First-principles data

compound, space group, theory, enthalpy of formation [eV per atom]
Hf3Co2Ga4, "P-6, #174", HSE06 hybrid DFT, -0.46